Computed values

According to PBE+U, Cu1 Li1 O6 Os2 in R32, rhombohedral has a calculated band gap of 0.0 eV.
At the PBEsol level, a 2D sheet of Hf2 S2 Se4 Ta1 (in-plane ε_xx = ε_yy = +1.5%) shows a density of states within about 0.2 eV of the Fermi level of 0.329 states/eV per atom, an energy relative to the unstrained cell of 4.764 meV/atom and a mean in-plane stress, positive in tension of 1.357 N/m.